Computed values

| crystal | space group | case | theory | average distance d_avg from Pd to the 12 nearest atoms [Å] |
|---|---|---|---|---|
| AuPdVTa5 | Pmm2, #25 | 3 + 3 superlattice | r2SCAN | 2.869 |